crystal	functional	Hf-Cl distance to the leaving ligand in the reactant [Å]	total Wiberg-Mayer bond order to the leaving ligand	relaxed force constant of the bond that breaks [N/m]	Bader charge on the leaving ligand in the reactant [e]	electronic dissociation energy to unrelaxed fragments [kJ/mol]
gas-phase reaction HfEtCl3 → HfEtCl2 + Cl	PBE0-D3(BJ)	2.317	1.05	245	-0.63	548
the gas-phase reaction Hf(CF3)Cl3 → Hf(CF3)Cl2 + Cl	PBE0-D3(BJ)	2.295	1.11	267	-0.60	541
the gas-phase reaction HfHCl3 → HfHCl2 + Cl	PBE0-D3(BJ)	2.302	1.09	259	-0.62	546
gas-phase reaction HfCp2Cl2 → HfCp2Cl + Cl	PBE0-D3(BJ)	2.399	0.89	179	-0.68	495
gas-phase reaction Hf(MeCp)Cl3 → Hf(MeCp)Cl2 + Cl	PBE0-D3(BJ)	2.342	1.00	225	-0.64	526